When Sn7STe6 in R-3m, No. 166 is calculated with SG4 (remark: doubtful: it includes the strain energy of another functional's geometry), the E_form is -0.31 eV atom⁻¹.
When BaRh2Ge2 in I4/mmm is calculated with DFT-r2SCAN, the E_form is -0.83 eV atom⁻¹.
We ran TPSS on SnZr3CGe3 in P3m1, No. 156 (remark: doubtful: it includes the strain energy of another functional's geometry) and found that its E_form is 0.17 eV atom⁻¹.
When MgCu2SnOSe3 in Cm is calculated with MACE-MPA-0 (machine-learned potential), the E_form is -0.69 eV atom⁻¹.
We ran SevenNet-l3i5 (machine-learned potential) on WTiSi3C5 in P3m1, No. 156 and found that its E_form is 0.01 eV atom⁻¹.
We ran rev-vdW-DF2 on Pb3SeTe2 in Immm, No. 71 and found that its E_form is -0.52 eV atom⁻¹.
When Ta3InC in Cmcm, No. 63 is calculated with OFR2 (remark: doubtful: it includes the strain energy of another functional's geometry), the E_form is -0.29 eV atom⁻¹.
When Pb2FeO2F2 in I4/mmm is calculated with r2SCAN-L (remark: doubtful: it includes the strain energy of another functional's geometry), the E_form is -1.69 eV atom⁻¹.
When ZrCuSi in P-6m2 is calculated with rev-vdW-DF2, the E_form is -0.62 eV atom⁻¹.
When La2Ir2Ni in Immm, No. 71 is calculated with PET-OMat-S (machine-learned potential), the E_form is -0.59 eV atom⁻¹.
Measurements on ZrSi (orthorhombic) find a formation enthalpy of -35.4 kcal/mol, or -0.768 eV/atom. When ZrSi in F-43m, No. 216 is calculated with RPA@r2SCAN, the E_form is 0.50 eV atom⁻¹.
We ran DFT-r2SCAN on YZrZn2 in Fm-3m, No. 225 and found that its E_form is -0.28 eV atom⁻¹.
We ran r2SCAN+SOC on Zr2GeN in P63/mmc, No. 194 and found that its E_form is -1.28 eV atom⁻¹.
We ran DFT-PBEsol on RbScCdBr6 in P312, No. 149 and found that its E_form is -1.60 eV atom⁻¹.
When Nb3Ru4Al in I4/mmm is calculated with r2SCAN+SOC, the E_form is -0.49 eV atom⁻¹.
When InAl3BAs5 in R3m, No. 160 is calculated with DFT-PBEsol, the E_form is -0.14 eV atom⁻¹.